DFT results

| compound | symmetry | system | theory | result |
|---|---|---|---|---|
| TiNiP | Pnma | - | r2SCAN | lattice constant a 6.039 Å; lattice constant b 3.555 Å; lattice constant c 6.879 Å |
| CsAg2Br3 | Cmcm | - | r2SCAN | lattice constant a 10.58 Å; lattice constant b 13.56 Å; lattice constant c 5.817 Å |
| InNbO3 | R-3 | - | r²SCAN+rVV10 | lattice constant a 5.273 Å; lattice constant c 20.94 Å; density 5.053 g/cm³; mean distance to the nearest neighbour 2.016 Å; mean spacing of the layers 6.979 Å |
| NiSnO3 | R3c | Fe substituting for Ni, 1 in 8 | r2SCAN | lattice constant a 5.230 Å; lattice constant c 14.03 Å; mean distance from the doped site to its 6 nearest neighbours 2.107 Å; change in volume per atom 0.717 % |
| WSi4C5 | R3m | point defect P_C (site 1 of 5), 20% P | r2SCAN | lattice constant a 3.084 Å; lattice constant c 42.30 Å; mean distance from the doped site to its 4 nearest neighbours 2.349 Å; change in volume per atom 7.028 % |
| U2Cu2As3O | P4/nmm | point defect La_U (12-fold site), 25% La | PBEsol | lattice constant a 3.880 Å; lattice constant c 17.92 Å; mean distance from the doped site to its 12 nearest neighbours 3.164 Å; change in volume per atom 3.010 % |
| MnNiF6 | R-3 | Mg substituting for Mn, 1 in 4 | r2SCAN | lattice constant a 4.926 Å; lattice constant c 13.16 Å; mean distance from the doped site to its 6 nearest neighbours 1.967 Å; change in volume per atom 0.989 % |
| SnSiGe2 | P-4m2 | point defect Ga_Si (site 2 of 2), 1 in 6 | r2SCAN | lattice constant a 4.114 Å; lattice constant c 17.69 Å; mean distance from the doped site to its 4 nearest neighbours 2.469 Å; change in volume per atom 0.551 % |
| AgIrTe2 | R-3m | - | r2SCAN | lattice constant a 4.007 Å; lattice constant c 23.89 Å; density 8.330 g/cm³; mean distance to the nearest neighbour 2.663 Å; mean distance from Ir to its 6 nearest neighbours 2.663 Å |
| Ta5Al3C | P-31m | - | r2SCAN | lattice constant a 7.764 Å; lattice constant c 5.312 Å |
| Ti4Si3Ge | P2/m | - | r2SCAN | lattice constant a 4.305 Å; lattice constant b 3.644 Å; lattice constant c 7.576 Å |
| Hf3Co4Ge2Si2 | C2/m | point defect Y_Hf (6-fold site), 1 in 9 | r2SCAN | lattice constant a 7.521 Å; lattice constant b 12.77 Å; lattice constant c 3.755 Å; mean distance from the doped site to its 6 nearest neighbours 2.778 Å; change in volume per atom 1.331 % |
| Co2CuSi2 | P4/mbm | point defect Ga_Si, 1 in 12 | r2SCAN | lattice constant a 6.564 Å; lattice constant c 2.580 Å; mean distance from the doped site to its 11 nearest neighbours 2.481 Å; change in volume per atom 0.887 % |
| Rb3AuBr2 | I4/mmm | Ba substituting for Rb (next to 4 Au and 2 Br), 1 in 15 | r2SCAN | lattice constant a 4.890 Å; lattice constant c 20.77 Å; mean distance from the doped site to its 6 nearest neighbours 3.267 Å; change in volume per atom -0.918 % |
| Sr2MnNi3Ge4 | C222 | - | r2SCAN | lattice constant a 5.937 Å; lattice constant b 5.946 Å; lattice constant c 10.14 Å |
| Ta2Ru | P4/mmm | - | r2SCAN | lattice constant a 3.193 Å; lattice constant c 9.684 Å; density 15.57 g/cm³; mean distance to the nearest neighbour 2.762 Å; shortest distance between two atoms 2.727 Å |
| BaYAgS2Se | Cmcm | point defect Sb_Se, 1 in 6 | r2SCAN | lattice constant a 4.147 Å; lattice constant b 14.19 Å; lattice constant c 10.70 Å; mean distance from the doped site to its 6 nearest neighbours 3.004 Å; change in volume per atom 1.849 % |
| Ti3CS | Cmcm | - | r2SCAN | lattice constant a 3.180 Å; lattice constant b 10.31 Å; lattice constant c 7.874 Å |
| hexagonal Gd2O3 | - | point defect C_O (6-fold site), 1 in 18 | PBEsol | lattice constant a 3.720 Å; lattice constant c 5.869 Å; mean distance from the doped site to its 6 nearest neighbours 2.647 Å; change in volume per atom 1.375 % |
| Al3BP2As2 | Pmm2 | point defect Cd_Al (next to 4 As), 1 in 12 | r2SCAN | lattice constant a 3.737 Å; lattice constant b 3.739 Å; lattice constant c 11.17 Å; mean distance from the doped site to its 4 nearest neighbours 2.560 Å; change in volume per atom 0.963 % |
| NiAs-type AuSn | - | point defect Ta_Sn, 1 in 16 | r2SCAN | lattice constant a 4.335 Å; lattice constant c 5.608 Å; mean distance from the doped site to its 6 nearest neighbours 2.743 Å; change in volume per atom -0.821 % |
| Ca2Nb2O7 | Fd-3m | point defect Ba_Nb, 1 in 8 | r2SCAN | lattice constant a 10.56 Å; mean distance from the doped site to its 6 nearest neighbours 2.585 Å; change in volume per atom 3.729 % |
| Zr4CuC2N | R-3m | - | r2SCAN | lattice constant a 3.318 Å; lattice constant c 35.75 Å |
| wolframite-type MgWO4 | - | point defect Co_Mg, 1 in 8 | HSE06 | lattice constant a 4.687 Å; lattice constant b 5.689 Å; lattice constant c 4.920 Å; mean distance from the doped site to its 6 nearest neighbours 2.105 Å; change in volume per atom 0.035 % |
| YAlO3 | - | thin (010)-oriented layer, about 11 Å thick (on the ordered crystal's own axes) | PBEsol | lattice constant a 3.474 Å; lattice constant b 5.509 Å; mean distance to the nearest neighbour 1.916 Å; height between the outermost atoms 9.852 Å |
| Sc2Pt4AlSi3 | P-4m2 | - | r2SCAN | lattice constant a 3.939 Å; lattice constant c 10.55 Å |
| VPt4SSe9 | P3m1 | - | r²SCAN+D3(BJ) | lattice constant a 3.688 Å; lattice constant c 26.33 Å |
| Sb2Se2Te | R3m | Br substituting for Se (6-fold site), 1 in 14 | r²SCAN+D3(BJ) | lattice constant a 4.161 Å; lattice constant c 29.37 Å; mean distance from the doped site to its 6 nearest neighbours 3.155 Å; change in volume per atom 1.676 % |
| Ca2IrAgC | P4/mmm | Pt substituting for Ag, 1 in 6 | r2SCAN | lattice constant a 5.129 Å; lattice constant c 3.814 Å; mean distance from the doped site to its 8 nearest neighbours 3.089 Å; change in volume per atom -0.556 % |
| Mn3Ge | P63/mmc | point defect Ag_Ge, 16.7% Ag | PBEsol | lattice constant a 5.092 Å; lattice constant c 4.100 Å; mean distance from the doped site to its 12 nearest neighbours 2.577 Å; change in volume per atom 0.166 % |
| EuAgP | P63/mmc | point defect Sb_P, 1 in 8 | PBEsol | lattice constant a 4.364 Å; lattice constant c 7.825 Å; mean distance from the doped site to its 3 nearest neighbours 2.664 Å; change in volume per atom 2.768 % |
| SrTa4O11 | P6322 | point defect Ge_O (site 3 of 3), 1 in 22 | HSE06 | lattice constant a 6.253 Å; lattice constant c 12.41 Å; mean distance from the doped site to its 2 nearest neighbours 2.374 Å; change in volume per atom 1.542 % |